DFT results

r²SCAN predicts that La6Mg2CoNi (I4/m) has a nearest-neighbour bond length d(La–Co) of 2.58 Å, a nearest-neighbour bond length d(La–Ni) of 2.68 Å and a nearest-neighbour bond length d(La–Mg) of 3.63 Å.